{"formula": "a-SiO2 with an OH site density of 4.1 sites/nm²", "case": "MoCl5 adsorbed on a full inhibitor layer of tris(dimethylamino)(methyl)silane (bound by SiMe(NMe2)3 + H* → SiC5H15N2* + C2H7N; 1.4 per nm²), A = 1.45 nm² per cell", "xc": "transition-state theory on HSE06-D3(BJ)//r2SCAN+rVV10", "remark": "not checked against measurements; its electronic state is in doubt; one patch of a glass that a learned potential made; the adsorbed precursor is ionized, so this holds only at about one per cell; the slab has a lower form; with estimated vibrations", "Arrhenius activation energy of molecular desorption (400 °C) [eV]": 0.58, "log10 of the rate constant of molecular desorption in s⁻¹ (250 °C)": 10.9, "log10 of the rate constant of molecular desorption in s⁻¹ (400 °C)": 12.2, "log10 of the rate constant of molecular desorption in s⁻¹ (550 °C)": 12.9}
{"formula": "amorphous Si3N4 with 4.3 NH2 and 4.3 NH per nm²", "case": "tetrakis(dimethylamido)titanium adsorbed, 1.16 nm² cell", "xc": "transition-state theory on optB88-vdW//r2SCAN+rVV10", "remark": "not checked against measurements; one patch of a glass that a learned potential made; the slab has a lower form", "Arrhenius activation energy of molecular desorption (250 °C) [eV]": 1.03, "log10 of the rate constant of molecular desorption in s⁻¹ (150 °C)": 6.1, "log10 of the rate constant of molecular desorption in s⁻¹ (250 °C)": 8.5, "log10 of the rate constant of molecular desorption in s⁻¹ (350 °C)": 10.1, "log10 of the rate constant of molecular desorption in s⁻¹ (450 °C)": 11.2}
{"formula": "bare tungsten(110)", "case": "dicarbonyl(cyclopentadienyl)cobalt adsorbed, A = 1.13 nm² per cell", "xc": "transition-state theory on rev-vdW-DF2//r2SCAN+rVV10", "remark": "this method missed its lab check on desorption; the adsorbed molecule has a nearly broken bond", "Arrhenius activation energy of molecular desorption (250 °C) [eV]": 4.67, "log10 of the rate constant of molecular desorption in s⁻¹ (150 °C)": -35.5, "log10 of the rate constant of molecular desorption in s⁻¹ (250 °C)": -24.8, "log10 of the rate constant of molecular desorption in s⁻¹ (350 °C)": -17.7, "log10 of the rate constant of molecular desorption in s⁻¹ (450 °C)": -12.5}
{"formula": "a-Al2O3 with an OH site density of 7.2 sites/nm²", "case": "bis(ethylbenzene)molybdenum adsorbed on a full inhibitor layer of butylphosphonic acid (bound by BuPO3H2 + OH* → PC4H10O3* + H2O; 5.4 per nm²), less one molecule per cell,, A = 1.11 nm² per cell", "xc": "transition-state theory on HSE06-D3(BJ)//r2SCAN+rVV10", "remark": "not checked against measurements; crowded by its periodic images; one patch of a glass that a learned potential made; the reference layer relaxed to a lower form; the slab has a lower form; with estimated vibrations", "Arrhenius activation energy of molecular desorption (250 °C) [eV]": 0.81, "log10 of the rate constant of molecular desorption in s⁻¹ (150 °C)": 8.8, "log10 of the rate constant of molecular desorption in s⁻¹ (250 °C)": 10.6, "log10 of the rate constant of molecular desorption in s⁻¹ (350 °C)": 11.9}
{"formula": "bare Ru(0001)", "case": "tetrakis(ethylmethylamido)hafnium adsorbed on a full inhibitor layer of acetylacetone (enol) (bound by Hacac → C5H7O2* + ½ H2; 2.5 per nm²), 1.57 nm² cell", "xc": "transition-state theory on r2SCAN+rVV10", "remark": "not checked against measurements; with estimated vibrations", "Arrhenius activation energy of molecular desorption (250 °C) [eV]": 1.04, "log10 of the prefactor of molecular desorption in s⁻¹ (250 °C)": 20.4, "log10 of the rate constant of molecular desorption in s⁻¹ (150 °C)": 8.1, "log10 of the rate constant of molecular desorption in s⁻¹ (250 °C)": 10.5, "log10 of the rate constant of molecular desorption in s⁻¹ (350 °C)": 12.0}